Be3ZnCd2S4Se2 [P1] by PET-OMAD-S (machine-learned potential) -> shear sound speed (polycrystalline) 2.766 km/s, Debye temperature ΘD from the average sound velocity 345.8 K
Ga5PAs3Sb [Imm2] by hybrid DFT (HSE06) -> calculated lowest direct band-gap energy E_dir 1.053 eV